Simulation summary

At the DFT-LDA level, orthorhombic Au3Ag3Sn2 (Pmm2, orthorhombic) shows a density of states within about 0.2 eV of the Fermi level of 0.308 states/eV per atom.

According to MACE-MPA-0 (machine-learned potential), H2FeSeO5 (C2/c) (remark: without LO-TO splitting) has a top optical phonon of 3163 cm-1.